DFT results

r²SCAN predicts that a Sn substitutional on Ga next to a S substitutional on As in zinc-blende gallium arsenide has a relative energy of the most stable configuration found at 4.7 Å separation (q = +2, closest pair set to zero) of -0.23 eV.